At the HSE06 on r²SCAN geometries level, a Zn atom (bonded to 4 O at 1.98 to 2.01 Å) in amorphous InGaZnO4 quenched at 270 K/ps (defect-free, melt-quenched sample 7) (remark: such values missed their lab check; a learned potential made the glass) shows a nuclear quadrupole coupling constant C_Q of ⁶⁷Zn of -4.9 MHz.
According to DFT-r2SCAN, a Zn atom (neighbours O at 1.92, 1.95 and 2.02 Å; H at 1.65 Å; nearest metal Zn at 2.99 Å; 1.65 Å from the defect) at an O vacancy holding one H (charge -1; as H on metal; the missing O was bonded to 1 In, 2 Ga and 1 Zn; nearest metals Ga at 1.7 Å, Ga at 1.7 Å, Zn at 1.9 Å, In at 2.6 Å and Ga at 3.2 Å) in non-crystalline In–Ga–Zn oxide with [In]:[Ga]:[Zn] = 1:3:6 (remark: such values missed their lab check; a learned potential made the glass; metals trap two of the electrons, and in HSE06 such forms are almost never as stable as charge +1; the sign means little, as η is near 1) has a nuclear quadrupole coupling constant C_Q of ⁶⁷Zn of 13.8 MHz and an electric field gradient asymmetry parameter of 0.94.
According to HSE06 on r²SCAN geometries, a Zn atom (bonded to 5 O at 1.97 to 2.48 Å) in amorphous In-Ga-Zn oxide (In:Ga:Zn = 2:1:3) (defect-free, quenched sample 2) (remark: such values missed their lab check; a learned potential made the glass) has a nuclear quadrupole coupling constant C_Q of ⁶⁷Zn of 16.3 MHz.
According to HSE06 on r²SCAN geometries, a Zn atom (bonded to 4 O; 3.55 Å from the defect) at an O vacancy holding one H (charge +1; as H on metal; the missing O was bonded to 4 Zn; nearest metals Zn at 2.0 Å, Zn at 2.0 Å, Zn at 2.0 Å, Zn at 3.0 Å and Zn at 3.4 Å) in non-crystalline In–Ga–Zn oxide with [In]:[Ga]:[Zn] = 1:1:4 (remark: such values missed their lab check; a learned potential made the glass) has a nuclear quadrupole coupling constant C_Q of ⁶⁷Zn of 24.4 MHz.
At the DFT-r2SCAN level, a Zn atom (neighbours O at 1.92, 1.98 and 2.03 Å; H at 1.71 Å; nearest metal In at 2.88 Å; 1.71 Å from the defect) at an O vacancy holding one H (charge +1; as H on metal; the missing O was bonded to 2 In, 1 Ga and 1 Zn; nearest metals Zn at 2.0 Å, In at 2.1 Å, Ga at 2.3 Å, In at 2.5 Å and Zn at 3.2 Å) in non-crystalline In–Ga–Zn oxide with [In]:[Ga]:[Zn] = 3:1:2 (remark: such values missed their lab check; a learned potential made the glass) shows a nuclear quadrupole coupling constant C_Q of ⁶⁷Zn of -18.3 MHz and an electric field gradient asymmetry parameter of 0.52.
According to HSE06 on r²SCAN geometries, a Zn atom (bonded to 3 O; to 4 O without the defect; 1.65 Å from the defect) at an O vacancy (charge 0; the missing O was bonded to 1 Ga and 2 Zn; nearest metals Ga at 1.5 Å, Zn at 1.6 Å, Zn at 1.7 Å, Zn at 3.2 Å and Ga at 3.3 Å) in non-crystalline In–Ga–Zn oxide with [In]:[Ga]:[Zn] = 1:1:2 (remark: such values missed their lab check; a learned potential made the glass) has a nuclear quadrupole coupling constant C_Q of ⁶⁷Zn of 17.8 MHz.
According to HSE06 on r²SCAN geometries, a Zn atom (bonded to 4 O; 2.38 Å from the defect) at interstitial H (charge +1; as a hydroxyl; nearest metals Zn at 2.4 Å, Zn at 2.5 Å, Zn at 2.6 Å, In at 2.7 Å and Zn at 2.8 Å) in amorphous In-Zn-O with In:Zn = 1:3 (remark: such values missed their lab check; a learned potential made the glass; includes a lasting rearrangement of the glass) has a nuclear quadrupole coupling constant C_Q of ⁶⁷Zn of 16.9 MHz.
According to DFT-r2SCAN, a Zn atom (bonded to 3 O and 1 H; to 5 O without the defect; 1.76 Å from the defect) at an O vacancy holding one H (charge +1; as H on metal; the missing O was bonded to 1 In and 3 Zn; nearest metals Zn at 1.9 Å, Zn at 2.0 Å, Zn at 2.1 Å, Zn at 2.7 Å and In at 3.0 Å) in amorphous In-Zn-O with In:Zn = 1:1 (remark: such values missed their lab check; a learned potential made the glass; includes a lasting rearrangement of the glass) has a nuclear quadrupole coupling constant C_Q of ⁶⁷Zn of 16.8 MHz and an electric field gradient asymmetry parameter of 0.32.
According to LAK on r²SCAN geometries, a Zn atom (bonded to 5 O; 3.36 Å from the defect) at an O vacancy holding one H (charge -1; as H on metal; the missing O was bonded to 3 Ga; nearest metals Ga at 1.4 Å, In at 2.1 Å, Zn at 2.4 Å, Ga at 3.3 Å and Ga at 3.4 Å) in non-crystalline In–Ga–Zn oxide with [In]:[Ga]:[Zn] = 1:3:2 (remark: such values missed their lab check; a learned potential made the glass; metals trap two of the electrons, and in HSE06 such forms are almost never as stable as charge +1) has a nuclear quadrupole coupling constant C_Q of ⁶⁷Zn of -11.3 MHz.
At the LAK on r²SCAN geometries level, a Zn atom (bonded to 5 O; to 4 O without the defect; 2.36 Å from the defect) at interstitial H (charge -1; as a hydroxyl; nearest metals Zn at 2.3 Å, Zn at 2.4 Å, Zn at 2.8 Å, Zn at 2.8 Å and In at 2.8 Å) in non-crystalline In–Ga–Zn oxide with [In]:[Ga]:[Zn] = 5:1:6 (remark: such values missed their lab check; a learned potential made the glass; it may ionize in a larger cell; metals trap two of the electrons, and in HSE06 such forms are almost never as stable as charge +1; includes a lasting rearrangement of the glass) shows a nuclear quadrupole coupling constant C_Q of ⁶⁷Zn of -10.4 MHz.
According to HSE06 on r²SCAN geometries, a Zn atom (bonded to 4 O; 2.58 Å from the defect) at an O vacancy holding two H (charge +2; as one H on metal and a hydroxyl; the missing O was bonded to 2 In, 1 Ga and 1 Zn; nearest metals Zn at 2.0 Å, Ga at 2.1 Å, In at 2.5 Å, In at 2.9 Å and Ga at 3.2 Å) in non-crystalline In–Ga–Zn oxide with [In]:[Ga]:[Zn] = 1:2:1 (remark: such values missed their lab check; a learned potential made the glass) has a nuclear quadrupole coupling constant C_Q of ⁶⁷Zn of -22.9 MHz.
According to r²SCAN with semicore states, a Zn atom (bonded to 4 O at 1.92 to 2.01 Å) in amorphous Ga-Zn-O with Ga:Zn = 2:1 (defect-free, melt-quenched sample 2) (remark: such values missed their lab check; a learned potential made the glass) has a nuclear quadrupole coupling constant C_Q of ⁶⁷Zn of 11.0 MHz.
According to HSE06 on r²SCAN geometries, a Zn atom (bonded to 4 O; 2.41 Å from the defect) at interstitial H (charge -1; as H on metal; nearest metals Ga at 1.6 Å, Zn at 2.4 Å, Ga at 3.0 Å, Ga at 3.2 Å and Zn at 3.3 Å) in amorphous Ga-Zn-O with Ga:Zn = 1:1 (remark: such values missed their lab check; a learned potential made the glass; usually not the lowest form at this charge) has a nuclear quadrupole coupling constant C_Q of ⁶⁷Zn of 23.1 MHz.
At the DFT-r2SCAN level, a Zn atom (bonded to 4 O; to 5 O without the defect; 2.93 Å from the defect) at an O vacancy holding one H (charge -1; as H on metal; the missing O was bonded to 1 In, 1 Ga and 2 Zn; nearest metals Ga at 1.7 Å, Zn at 2.1 Å, In at 2.5 Å, Zn at 2.9 Å and Zn at 3.5 Å) in non-crystalline In–Ga–Zn oxide with [In]:[Ga]:[Zn] = 4:2:3 (remark: such values missed their lab check; a learned potential made the glass; it may ionize in a larger cell; metals trap two of the electrons, and in HSE06 such forms are almost never as stable as charge +1; the sign means little, as η is near 1) shows a nuclear quadrupole coupling constant C_Q of ⁶⁷Zn of -20.2 MHz and an electric field gradient asymmetry parameter of 0.98.
At the HSE06 on r²SCAN geometries level, a Zn atom (bonded to 3 O; to 4 O without the defect; 1.70 Å from the defect) at an O vacancy (charge 0; the missing O was bonded to 4 Zn; nearest metals Zn at 1.6 Å, Zn at 1.7 Å, Zn at 1.7 Å, Zn at 1.9 Å and Zn at 3.7 Å) in amorphous Ga-Zn-O with Ga:Zn = 1:5 (remark: such values missed their lab check; a learned potential made the glass; the sign means little, as η is near 1) shows a nuclear quadrupole coupling constant C_Q of ⁶⁷Zn of 16.6 MHz.
At the DFT-r2SCAN level, a Zn atom (bonded to 5 O; 2.79 Å from the defect) at interstitial H (charge +1; as a hydroxyl; nearest metals Zn at 2.4 Å, In at 2.6 Å, In at 2.7 Å, Zn at 2.8 Å and Ga at 2.9 Å) in non-crystalline In–Ga–Zn oxide with [In]:[Ga]:[Zn] = 2:2:1 (remark: such values missed their lab check; a learned potential made the glass) shows a nuclear quadrupole coupling constant C_Q of ⁶⁷Zn of -13.9 MHz and an electric field gradient asymmetry parameter of 0.79.